Simulation summary

Q: What does hybrid DFT (HSE06) give for MoPtRh2 (Cmmm, no. 65)?
A: The atomic volume is 14.2 Å³ per atom.

Task: estimate the hybrid DFT (HSE06) result for Cu2KNbS4 (Ama2, no. 40).
Answer: computed bandgap energy 2.81 eV

Task: estimate the GW (G₀W₀@HSE06) result for ScAlN2 (P3m1) (at 2.5 GPa).
Answer: computed bandgap energy 4.82 eV

Q: What does DFT (r2SCAN) give for VRuGe (P-6m2) (remark: without LO-TO splitting)?
A: The highest phonon wavenumber at q = 0 (without LO–TO splitting) is 292 cm⁻¹.

Q: What does BLYP give for ordered Mg0.25Zn0.75O (P-4m2, no. 115)?
A: The enthalpy of formation is -1.86 eV atom⁻¹.

Q: What does r2SCAN+SOC give for Mo3S5Se (R3, no. 146) (in the Zr3S5Se lattice)?
A: The computed smallest direct gap is 0.648 eV.

Q: What does DFT-PBEsol give for ordered AlAs0.5Sb0.5 (P-4m2, no. 115)?
A: The compression modulus is 62 GPa.

Task: estimate the vdW-DF-cx result for AuC2SbTi4 (P-6m2, no. 187).
Answer: enthalpy of formation -0.75 eV atom⁻¹

Task: estimate the DFT (r2SCAN) result for RuTi (P4/mmm, no. 123).
Answer: bulk resistivity at room temperature 5.3 μΩ-cm

Q: What does DD-r2SCANH give for Mg2O3Zn (Cc, no. 9) (under biaxial strain of -2.4% in the (001) plane)?
A: The computed bandgap energy is 5.96 eV.

Q: What does hybrid DFT (HSE06) give for Li2GeSe2Te (Imm2)?
A: The electron effective mass is 0.31 m_e.

Task: estimate the DFT-PBEsol result for cubic Cs2NaAlF6 (Fm-3m) (+2% biaxial strain in the (001) plane, other dimensions held).
Answer: lowest ω_opt(Γ) (< 0 if imaginary) 74.90 cm⁻¹